Calculated properties

interstitial H near the interface of pseudomorphic Al0.25Ga0.75As on GaAs(001), 5.7 Å into the GaAs from interface 1, bonded to 1 As + 1 Ga at charge +1, bonded to 1 Ga at charge -1
functional: TASK
remark: one site in one model; a metastable level in HSE06; its depth differs with its charge; the same calculation in HSE06 missed its lab check
Fermi level position above the GaAs VBM where the stable charge state changes between 0 and -1: 0.34 eV

amorphous SiO2 with 4.1 OH per nm², band of the antisymmetric C-H stretch of CH2 bonded to C and N (the higher in wavenumber of 2 such; one mode per cell) at the reacting site before the step O-H* + (O)2Hf(NEtMe)2* → (O)3Hf(NEtMe)* + HNEtMe (earlier: Hf(NEtMe)4 binds at O-H and loses NEtMe as HNEtMe, then the grafted group loses NEtMe as HNEtMe to another O-H), 1.5 nm² cell
functional: PBEsol
remark: not checked against measurements; one small patch, and a learned potential made the glass; rough, from few k-points
IR intensity per cell summed over both in-plane directions: 17 km/mol

monoclinic HfO2 (P21/c), indium–niobium complex (In_Hf–Nb_Hf), charge -1, spin 1/2, about C1 symmetry, nucleus: Nb with 7 O at 1.94 to 2.27 Å, part of the defect and with the most spin
functional: r2SCAN on HSE06 geometries
remark: transition-metal guests' couplings missed their lab check; the orbital term is left out, and may be large; in a test radical the isotropic part was over 25% off the all-electron value
anisotropic hyperfine constant b of ⁹³Nb (A∥ = a + 2b): 102 MHz

elementary step MoOF4* → MoF4* + O* on CO-covered Mo(110) with 10.7 preadsorbed CO per nm², surface cell area 1.12 nm²
functional: harmonic transition-state theory on r2SCAN+rVV10//rev-vdW-DF2
remark: the same calculation in rev-vdW-DF2 missed its lab check on clean surfaces' barriers; the barrier may be far too high, as the path may not begin at the reactant's lowest pose; the saddle has no imaginary mode on a rigid slab; any barrier to entering the layer is left out; may be too fast, as any rise to the separated fragments isn't counted
log10 of the reactive sticking probability at 300 °C, assuming no blocking by the layer: 0.0

am-Ga2O3, O atom (bonded to 3 Ga; 2.64 Å from the defect) at an O vacancy (charge 0; the missing O was bonded to 3 Ga; nearest metals Ga at 1.6 Å, Ga at 1.6 Å, Ga at 2.7 Å, Ga at 3.1 Å and Ga at 3.6 Å)
functional: LAK on r2SCAN geometries
remark: such values missed their lab check; a learned potential made the glass
C_Q(¹⁷O): 5.57 MHz

aqueous oxidation of the Si-P bond of SiH2(OH)-PH2 (a cluster model of phosphorus-doped silicon) by H2O2 with HCl, extra explicit H2O: 3, etchant: 1 M and preassociated, oxidation: multistep
functional: LC-ωPBE-D3(BJ)/SMD//B3LYP-D4
remark: this method missed its lab check
Gibbs energy change ΔG for forming the prereaction complex from the separated reactants at 25 °C: 17.8 kJ/mol
ΔG‡(TS1) relative to separated reactants (Si–O formation + 2 H transfers, 25 °C): 54.5 kJ/mol
ΔG(INT) vs. separated reactants (adduct, 25 °C): 45.8 kJ/mol
TS2 free energy at 25 °C referenced to infinitely separated reactants (P-O bond making, Si-P and O-O bond breaking, H transfer): 113.5 kJ/mol
ΔG of the product complex vs. separated reactants (25 °C): -415.1 kJ/mol

a parallel bilayer of CdI2-type ZnBr2 sliding from AbC AbC to AbC BcA stacking, sites lettered from the bottom, anions in capitals
functional: LDA
remark: not checked against measurements
in-plane lattice parameter a constrained to the monolayer value: 3.654 angstrom
sliding barrier out of AbC AbC stacking: 11.47 meV per unit cell
interlayer sliding barrier per area (AbC AbC start): 0.992 meV Å⁻²
sliding barrier starting from the AbC BcA stacking configuration: 8.50 meV per unit cell
interlayer shear strength τ_s out of AbC AbC stacking: 225 MPa

HfZrO4 (Pc), tantalum–vacancy complex (Ta_Hf–V_O), polar orthorhombic phase, Hf and Zr in alternate (001) planes, charge 0, spin 1/2, on the O site with 2 Hf and 2 Zr at a mean 2.19 Å, about C1 symmetry, nucleus: Ta with 6 O at 2.03 to 2.18 Å, part of the defect and with the most spin
functional: PBEsol on HSE06 geometries
local spin population from Voronoi analysis: 0.454 electrons

Cu segregated to the coincidence interface between Rh(111) and Ti(0001), areal solute density 1/1.00 nm⁻², commensurate 16:13 surface cells, θ = 13.9°, ε(Ti) = 1.6%, 1.6%
functional: PBEsol
remark: the same calculation in r2SCAN missed its lab check; an idealized interface, with no sites tried inside the Ti; a lower structure may exist; the conductor would break within itself first
Rice-Wang embrittlement energy per solute atom, signed negative for embrittlers and positive for cohesion enhancers, solute ending up on the Rh fracture surface: -0.22 eV

2H-AlN, carbon–zirconium complex (C_N–Zr_Al), charge +1, spin 1/2, about C3v symmetry, nucleus: Al with 4 N at 1.89 Å, 4.26 Å from the atom with the most spin, mean of 6 alike
functional: r2SCAN on HSE06 geometries
e²qQ/h of ²⁷Al: 1.09 MHz
local spin population from Voronoi analysis: 0.002 electrons

non-crystalline InGaZnO4 carrying 6.9 OH per nm² of surface, surface O atom (bonded to H and In, and to Ga of the adsorbate; donating an H bond to O; 2.0 Å below the adsorbate-free surface's top heavy atom) beside the adsorbed product of the step O-H* + O-GaEt2* → (O)2GaEt* + C2H6 (earlier: GaEt3 binds at O-H and loses Et as C2H6), surface coverage 0.86 nm⁻²
functional: PBEsol ΔSCF on r2SCAN+rVV10 geometries
remark: its lab check passed, but had no case like this; one small patch, and a learned potential made the glass; the surface is metastable, as it has a lower form; the product may have lower forms
E_B(O 1s) (adsorbate-free surface E_vac = 0, calibrated to one experimental line): 536.08 eV
ΔE_B(O 1s) relative to the substrate line: 1.44 eV

α-Ga2O3 (R-3c) with Zr on 6.25% of the Ga sites (2.6×10²¹ cm⁻³), periodic array of neutral dopants, at the undoped r2SCAN lattice, no spin-orbit coupling
functional: r2SCAN
remark: the same calculation in HSE06 missed its lab check
theoretical ΔE_g (undoped host, same electron density, jellium background): -0.038 eV
optical effective mass for the same electron doping modelled by a uniform neutralising background instead of dopants: 0.536 m_0
Drude plasma frequency of the pristine host with the same electron concentration and a uniform compensating background: 2.58 eV

alpha-Al2O3 (R-3c), substitutional lithium on the aluminum site, total spin moment of 2 μB in the +2 charge state and 1 μB in the +1 charge state
functional: HSE06 + one-dimensional multiphonon theory
remark: the carrier changes its orbital on the way; from an extrapolated curve; such values missed their lab check badly, and real capture can be far faster
direct multiphonon-emission cross section for valence-band hole capture at 300 K, q = +1: 8.4e-21 cm²
direct multiphonon-emission cross section for valence-band hole capture at 150 K, q = +1: 3.7e-22 cm²
direct multiphonon-emission cross section for valence-band hole capture at 450 K, q = +1: 6.5e-20 cm²
hole capture coefficient C_p at 300 K by direct multiphonon capture, initial charge state +1: 6.7e-14 cm³/s
E_a of the hole-capture cross-section σ_p(T) around 300 K (initial charge state q = +1): 0.13 eV

amorphous indium-gallium oxide (1:5 In:Ga), Ga atom (bonded to 5 O at 1.87 to 2.13 Å), non-defective cell, melt-quench realization 3
functional: r2SCAN
remark: such values missed their lab check; a learned potential made the glass
⁷¹Ga NMR quadrupolar coupling parameter C_Q: -17.6 MHz
quadrupole asymmetry parameter η: 0.74

gallium-doped Si3Ge (P-4m2) containing 1.9×10²⁰ cm⁻³ of substitutional Ga_Si (0.521% of that sublattice), ordered alloy, periodic neutral dopants, site beside 2 Si and 2 Ge, undoped r2SCAN lattice, site symmetry mm2, no SOC
functional: TASK on r2SCAN geometries
remark: not checked against measurements; another form is close in energy, and other methods may prefer it
free-hole-to-acceptor ratio p/N_A: 1

W (Im-3m), cadmium substitutional
functional: r2SCAN
partial charge on cadmium from Bader analysis: -0.13 e
Cd site moment, m(Cd): 0 Bohr magnetons
V_rel: 2.8 Å3
nearest Cd–W separation: 2.80 angstrom